Within r2SCAN, Zr2AlC (space group R-3m, rhombohedral) is found to have a quadrupole coupling size (Al) of 20.0 MHz, a highest NQR line (Al) of 6.00 MHz, a field gradient Vzz (C) of 0.06 ×10²¹ V/m² and a field gradient's asymmetry (C) of 0.00.